{"formula": "InVHfC", "sg": "P-3m1", "case": "on the lattice of TiVInC", "xc": "DFT-LDA", "density of electronic states g(E) within roughly 0.2 eV on either side of the Fermi level [states/eV per atom]": 0.575}
{"formula": "Cu2AlBSe4", "sg": "I-4", "case": "+1.5% uniaxial strain along [001]", "xc": "HSE06 hybrid DFT", "remark": "without LO-TO splitting", "ω_max(Γ) [cm-1]": 565}
{"formula": "Rb3ScCl6", "sg": "R-3", "xc": "r2SCAN meta-GGA", "remark": "doubtful", "m_h* (harmonic average over directions) [mₑ]": 4.605}
{"formula": "PbGa₂Mg₄Ba", "sg": "P4/mmm", "xc": "HSE06 hybrid DFT", "single-crystal elastic constant C33 [GPa]": 72.91, "single-crystal elastic constant C44 [GPa]": 34.32, "Hill-averaged Poisson ratio": 0.212, "longitudinal sound speed in the polycrystalline material [km s⁻¹]": 4.093, "transverse wave speed c_T in a polycrystalline solid [km s⁻¹]": 2.475, "Debye temperature Θ_D from the average sound velocity [K]": 273.8}
{"formula": "Pb₆SSe₅", "sg": "C2/m", "case": "-0.5% biaxial strain in the (100) plane", "xc": "HSE06 hybrid DFT", "computed direct gap E_g,dir [eV]": 0.785, "strain energy per atom [meV atom⁻¹]": 0.357, "mean biaxial stress (tension positive) [GPa]": -0.393}
{"formula": "ordered PbSe₀.₅Te₀.₅", "sg": "P4/nmm", "case": "+2.4% biaxial strain in the (001) plane, other dimensions held", "xc": "HSE06 hybrid DFT", "lowest optical-branch frequency at the BZ center (negative for an imaginary mode) [cm-1]": -62.24}
{"formula": "ordered In₀.₇₅Ga₀.₂₅Se", "sg": "R3m", "case": "-1.6% uniaxial strain along [11-20]", "xc": "r2SCAN+D3(BJ)", "remark": "without LO-TO splitting", "ω_max(Γ) [cm-1]": 265}
{"formula": "ordered Cd₀.₂Mg₀.₈S₀.₈Se₀.₂", "sg": "I-4m2", "case": "-4.5% biaxial strain in the (110) plane", "xc": "optB86b-vdW", "computed direct gap E_g,dir [eV]": 2.494}
{"formula": "CdPt₄Ba", "sg": "F-43m", "xc": "PET-OMat-S (machine-learned potential)", "enthalpy of formation [eV atom⁻¹]": -0.47}
{"formula": "Ge₂Si", "sg": "I-4m2", "xc": "DFT (PBEsol)", "remark": "doubtful: two programs disagree under PBEsol", "lattice contribution to the c-axis thermal conductivity at 300 K [W/m-K]": 40.09}
{"formula": "In2SbBi", "sg": "P-4m2", "xc": "PET-MAD-S 1.6+D3(BJ) (machine-learned potential)", "average lattice thermal conductivity at 300 K [W/m-K]": 8.701, "κ_L (⊥ c, 300 K) [W/m-K]": 8.816, "lattice contribution to the c-axis thermal conductivity at 300 K [W/m-K]": 8.472, "average κ_L at 300 K (isotopically pure) [W/m-K]": 8.716}
{"formula": "BaAu2SnS2Se2", "sg": "C2", "xc": "B1WC", "volume [Å³/atom]": 26.8}